At the r2SCAN+rVV10 level, C13H10ClFO3S2 in P-1 shows an energy above hull of 258 meV/atom, a cohesive energy of 4.94 eV/atom and a density of 1.71 g/cm³.
At the r2SCAN+U level, Co2(PO4)(OH) in Pnnm shows an elastic constant (C11) of 103 GPa, an elastic constant (C12) of 64.8 GPa, an elastic constant (C13) of 70.0 GPa, an elastic constant (C22) of 197 GPa, an elastic constant (C23) of 77.3 GPa and an elastic constant (C33) of 173 GPa.
According to r2SCAN+rVV10, C2H6Cl4STe in P21/c has a mean Bader basin volume (C) of 10.8 Å³, a mean Bader basin volume (H) of 6.3 Å³, a mean Bader basin volume (Te) of 18.4 Å³, a mean Bader basin volume (S) of 21.0 Å³ and a mean Bader basin volume (Cl) of 31.8 Å³.
At the r²SCAN level, Pd2IrS2 in Ibam shows a mean Bader basin volume (Ir) of 15.6 Å³, a mean Bader basin volume (Pd) of 15.8 Å³ and a mean Bader basin volume (S) of 15.6 Å³.